Formula	Space group	lab value	Method	Result
Ag₂Hg₂GeO₅	P-4, no. 81	-	r2SCAN+rVV10	magnetic moment 0.00 μ_B/atom
hexagonal HgO	P3₁21, no. 152	formation enthalpy = -21.4 kcal/mol, or -0.464 eV/atom (hexagonal, 298 K)	r2SCAN+rVV10	ΔH_f -0.45 eV/atom